{"formula": "reactant complex of the gas-phase reaction CH3CH2SH + Si(OH)3(Si(OH)3) → SiH(OH)3 + Si(OH)3(SCH2CH3)", "case": "singlet; second reactant: a molecular model of an oxygen vacancy, which is an Si-Si bond; surface modeled: silica", "xc": "PW6B95-D3(BJ)//ωB97X-D3(BJ)", "remark": "not checked against measurements", "enthalpy at 298 K relative to the separated reactants [kJ/mol]": -27.5}
{"formula": "intermediate formed when ScCl3 undergoes gas-phase ligand exchange with BH3 to yield ScHCl2 and BH2Cl", "case": "singlet state, old and new bonds both present", "xc": "ωB97M-V//ωB97X-D3(BJ)", "remark": "not checked against measurements", "enthalpy at 298 K relative to the separated reactants [kJ/mol]": -112.1}
{"formula": "the product complex of the gas-phase reaction SiCl3(CH2CH2CH3) + Si(NH2)(OSiH3)3 → SiCl2(NH2)(CH2CH2CH3) + SiCl(OSiH3)3", "case": "singlet; second reactant: a molecular model of an amino group on oxide; surface modeled: silicon oxynitride", "xc": "r²SCAN-D4//ωB97X-D3(BJ)", "remark": "not checked against measurements", "enthalpy at 298 K relative to the separated reactants [kJ/mol]": -27.2}
{"formula": "product complex of the gas-phase ligand exchange Ni(CH2CHCH2)Cp + SiH2Cl2 → NiHCp + SiHCl2CH2CHCH2", "case": "singlet spin state", "xc": "PBE0-D3(BJ)//ωB97X-D3(BJ)", "remark": "not checked against measurements", "enthalpy at 298 K relative to the separated reactants [kJ/mol]": -41.5}
{"formula": "reactant complex of the gas-phase oxidative addition Rh(C2H4)(acac) + CH3CH2I → Rh(C2H4)(C2H5)(acac)I", "case": "singlet; acac: acetylacetonate", "xc": "r²SCAN-D4//ωB97X-D3(BJ)", "remark": "not checked against measurements", "enthalpy at 298 K relative to the separated reactants [kJ/mol]": -111.1}
{"formula": "pre-reaction complex in the gas-phase reaction of WF6 with Si(NH2)(OSiH3)3 to give W(NHSi(OSiH3)3)F5 and HF", "case": "singlet; second reactant: a molecular model of an amino group on oxide; surface modeled: silicon oxynitride", "xc": "r²SCAN-D4//ωB97X-D3(BJ)", "remark": "not checked against measurements", "enthalpy at 298 K relative to the separated reactants [kJ/mol]": -35.4}
{"formula": "the product complex of the gas-phase protolysis RuOF4 + N2H4 → RuO(NH2NH)F3 + HF", "case": "singlet", "xc": "r²SCAN-D4//ωB97X-D3(BJ)", "remark": "not checked against measurements; spin-contaminated", "enthalpy at 298 K relative to the separated reactants [kJ/mol]": -152.5}
{"formula": "post-reaction complex for the gas-phase ligand metathesis Ir(CH2CHCH2)(CO)3 + BH3 → IrH(CO)3 + BH2CH2CHCH2", "case": "singlet spin state", "xc": "PW6B95-D3(BJ)//ωB97X-D3(BJ)", "remark": "not checked against measurements", "enthalpy at 298 K relative to the separated reactants [kJ/mol]": -89.8}
{"formula": "reactant complex of the gas-phase reaction Zr(N(CH3)2)4 + SiH(NH2)3 → ZrH(N(CH3)2)3 + Si(NH2)3(N(CH3)2)", "case": "singlet; second reactant: a molecular model of a hydride on nitride; surface modeled: silicon nitride", "xc": "PBE0-D3(BJ)//ωB97X-D3(BJ)", "remark": "not checked against measurements", "enthalpy at 298 K relative to the separated reactants [kJ/mol]": -51.4}
{"formula": "the reactant complex of the gas-phase reaction CH3C(O)OH + Si(OCH3)(OSiH3)3 → CH3OH + Si(OSiH3)3(OC(O)(CH3))", "case": "singlet; second reactant: a molecular model of a methoxy group; surface modeled: silica", "xc": "r²SCAN-D4//ωB97X-D3(BJ)", "remark": "not checked against measurements", "enthalpy at 298 K relative to the separated reactants [kJ/mol]": -45.8}
{"formula": "the product complex of the gas-phase ligand exchange Zn(CH3)2 + AlCl3 → Zn(CH3)Cl + Al(CH3)Cl2", "case": "singlet", "xc": "r²SCAN-D4//ωB97X-D3(BJ)", "remark": "not checked against measurements", "enthalpy at 298 K relative to the separated reactants [kJ/mol]": -127.6}
{"formula": "the reactant complex of the gas-phase abstraction BBr3 + SiH3 → BBr2 + SiH3Br", "case": "doublet", "xc": "PW6B95-D3(BJ)//ωB97X-D3(BJ)", "remark": "not checked against measurements", "enthalpy at 298 K relative to the separated reactants [kJ/mol]": -60.0}
{"formula": "IrCl3···NH3 precursor complex on the gas-phase oxidative-addition pathway to IrH(NH2)Cl3", "case": "spin multiplicity 3", "xc": "PBE0-D3(BJ)//ωB97X-D3(BJ)", "remark": "not checked against measurements; strong spin-orbit coupling is left out", "enthalpy at 298 K relative to the separated reactants [kJ/mol]": -166.9}
{"formula": "an intermediate of the gas-phase ligand exchange Ni(CH2CHCH2)2 + Al(CH3)3 → Ni(CH2CHCH2)(CH3) + Al(CH2CHCH2)(CH3)2", "case": "singlet, with both the old and the new bonds", "xc": "PW6B95-D3(BJ)//ωB97X-D3(BJ)", "remark": "not checked against measurements", "enthalpy at 298 K relative to the separated reactants [kJ/mol]": -32.1}
{"formula": "intermediate formed when TaF5 undergoes gas-phase ligand exchange with Al(C2H5)3 to yield Ta(C2H5)F4 and Al(C2H5)2F", "case": "singlet state, old and new bonds both present", "xc": "PW6B95-D3(BJ)//ωB97X-D3(BJ)", "remark": "not checked against measurements", "enthalpy at 298 K relative to the separated reactants [kJ/mol]": -116.3}
{"formula": "reactant complex of the gas-phase ligand exchange Ir(acac)(cod) + AlH3 → IrH(cod) + AlH2(acac)", "case": "singlet; acac: acetylacetonate, cod: 1,5-cyclooctadiene", "xc": "PW6B95-D3(BJ)//ωB97X-D3(BJ)", "remark": "not checked against measurements", "enthalpy at 298 K relative to the separated reactants [kJ/mol]": -81.0}
{"formula": "pre-reactive complex for gas-phase ligand exchange between RhF6 and SiH2Cl2 to form RhHF5 and SiHCl2F", "case": "2S + 1 = 4", "xc": "r²SCAN-D4//ωB97X-D3(BJ)", "remark": "not checked against measurements", "enthalpy at 298 K relative to the separated reactants [kJ/mol]": 38.8}
{"formula": "product complex of the gas-phase abstraction WH2Cp2 + OH → WHCp2 + H2O", "case": "doublet spin state", "xc": "PBE0-D3(BJ)//ωB97X-D3(BJ)", "remark": "not checked against measurements; strong spin-orbit coupling is left out", "enthalpy at 298 K relative to the separated reactants [kJ/mol]": -206.9}
{"formula": "the reactant complex of the gas-phase reaction MoOF4 + SiH3OH → MoO(OSiH3)F3 + HF", "case": "singlet; second reactant: a molecular model of a lone silanol, in its smallest model; surface modeled: silica", "xc": "r²SCAN-D4//ωB97X-D3(BJ)", "remark": "not checked against measurements", "enthalpy at 298 K relative to the separated reactants [kJ/mol]": -61.9}
{"formula": "pre-reactive complex for gas-phase ligand exchange between MoO2I2 and BH3 to form MoH(O)2I and BH2I", "case": "singlet spin state", "xc": "ωB97M-V//ωB97X-D3(BJ)", "remark": "not checked against measurements", "enthalpy at 298 K relative to the separated reactants [kJ/mol]": -80.0}
{"formula": "product complex of the gas-phase ligand exchange Ir(acac)(CO)2 + AlI3 → IrI(CO)2 + Al(acac)I2", "case": "singlet; acac: acetylacetonate", "xc": "PBE0-D3(BJ)//ωB97X-D3(BJ)", "remark": "not checked against measurements", "enthalpy at 298 K relative to the separated reactants [kJ/mol]": -193.5}
{"formula": "reactant complex of the gas-phase reaction Hf(CH3O)3Cp + SiH3NHSiH3 → Hf(N(SiH3)2)(CH3O)3 + CpH", "case": "singlet; second reactant: a molecular model of an imide bridge; surface modeled: silicon nitride", "xc": "ωB97M-V//ωB97X-D3(BJ)", "remark": "not checked against measurements", "enthalpy at 298 K relative to the separated reactants [kJ/mol]": -34.2}
{"formula": "the reactant complex of the gas-phase reaction HfCp2Cl2 + cyclo[OSiH2OSiH2] → Hf(OSiH2OSiH2Cl)Cp2Cl", "case": "singlet; second reactant: a molecular model of a siloxane ring of two Si; surface modeled: silica", "xc": "r²SCAN-D4//ωB97X-D3(BJ)", "remark": "not checked against measurements", "enthalpy at 298 K relative to the separated reactants [kJ/mol]": -43.3}
{"formula": "InCl3···SiH3N(CH3)2 reactant complex on the gas-phase ligand-exchange pathway to In(N(CH3)2)Cl2 + SiH3Cl", "case": "singlet spin state", "xc": "PBE0-D3(BJ)//ωB97X-D3(BJ)", "remark": "not checked against measurements", "enthalpy at 298 K relative to the separated reactants [kJ/mol]": -118.5}